First-principles data

- monoclinic YClIBr in C2: mBEEF (remark: doubtful: it includes the strain energy of another functional's geometry) mixing energy relative to YClBr2 and YClI2 in the C2/m structure 1.676 meV/atom